{"formula": "TiNbV intermetallic", "sg": "P4/nmm", "case": "neutral oxygen in an interstitial position, 24-atom cell, from the pure elements", "xc": "DFT-r2SCAN", "formation energy [eV]": -3.35}
{"formula": "InP (indium phosphide)", "sg": "P42/mnm", "case": "(001)-oriented surface, 14.6 Å film", "xc": "r2SCAN+D3(BJ)", "theoretical band gap [eV]": 1.12, "experiment": "bulk InP (F-43m): band gap 1.34 eV (298 K)"}
{"formula": "GaAlP2", "sg": "P3m1", "case": "neutral Al-on-Ga antisite (site 3 of 4), 48-atom cell, from the pure elements", "xc": "MACE-MPA-0 (machine-learned potential)", "formation energy [eV]": -0.38}
{"formula": "LaScIn intermetallic", "sg": "P4/nmm", "xc": "PET-OMAD-S (machine-learned potential)", "formation energy [eV/atom]": -0.34}